Simulation summary

With band alignment (HSE06, as a correction to r²SCAN+U), we obtain for the (0001) surface of Ra3Mo2O9 in R-3m (remark: about 1.6 eV more on a face of like energy; the crystal distorts in a learned potential) a barrier for holes from GaAs by HSE06 of 0.02 eV.